Simulation summary

With r2SCAN on HSE06 geometries, we obtain for Be on C's site next to O on C's site in C [Fd-3m] (charge +1, spin 1/2, about Cs symmetry, nucleus: C with 3 C at 1.50 to 1.51 Å and 1 Be at 1.75 Å, with the most spin) (remark: in a test radical the isotropic part was over 25% off the all-electron value) a ¹³C isotropic hyperfine parameter a_iso of 67.2 MHz and a b(¹³C) (where A∥ = a + 2b) of 33.0 MHz.
Calculations on the Mg-Be pair (Mg_Si–Be_Si) in 4H-silicon carbide [P6_3mc, No. 186] (4H polytype, charge -1, spin 1/2, on the hexagonal site of Si and the hexagonal site of Si, about C1 symmetry, nucleus: C with 1 Be at 1.78 Å, 2 Si at 1.86 Å and 1 Mg at 2.19 Å, 3.6 Å from the atom with the most spin) with r2SCAN on HSE06 geometries (remark: may be spin-contaminated; in a test radical the isotropic part was over 25% off the all-electron value) yield a ¹³C isotropic hyperfine parameter a_iso of 27.8 MHz and a b(¹³C) (where A∥ = a + 2b) of 19.5 MHz.